First-principles data

compound	symmetry	functional	lowest optical-branch frequency at the BZ center (negative for an imaginary mode) [1/cm]
tetragonal Ta-Au compound TaAu5	P4/mmm, tetragonal	hybrid DFT (HSE06)	44.29